Calculated properties

Calculations on gaseous RuOF4 (name: tetrafluorooxoruthenium) with ωB97M-V//ωB97X-D3(BJ) (remark: a ground state's spin is unsure) yield a change in anion energy upon geometry optimization from the neutral structure of -0.97 eV.
With r2SCAN ΔSCF, we obtain for an O atom (neighbours Zn at 1.92 Å (which has 4 O), In at 2.09 Å (6 O), In at 2.15 Å (5 O)) in amorphous In-Zn mixed oxide with a molar In-to-Zn ratio of 1:3 (defect-free, melt-quenched sample 1) (remark: not checked against measurements; a learned potential made the glass) an O 1s core-level shift (CLS) from the mean O binding energy in the pristine film of -0.66 eV.
With RPBE//r2SCAN+rVV10, we obtain for the reaction SiH2Cl* → SiHCl* + H* (decomposition of an adsorbed fragment; the group's H moves to a surface Si atom that is three or more bonds from its site, and its Si atom bonds to a surface C atom that is two bonds from its site) at the two atoms of one dimer (Si-SiH2Cl and Si-Cl) on otherwise clean Si(001)-2×1, with one C atom in the nearest like top site that isn't bonded to the site (2.36 nm² cell) (remark: not checked against measurements; the reference surface relaxed to a lower form) an energy of reaction of -0.19 eV and a ΔEr (product at best site found) of -0.58 eV.
With HSE06 on r2SCAN+rVV10 geometries, we obtain for polar orthorhombic (Pca21) ZrO2 with Y on 12.5% of the cation sites and Mo on 6.25% of the cation sites (0 GPa, one Zr26Y4Mo2O64 quasirandom supercell, spatially uniform +P to −P switching, cross-plane oxygen motion through Pbcm) (remark: not checked against measurements) a transition-state energy for polarization switching, relative to the initial polar state of 184.4 meV per formula unit.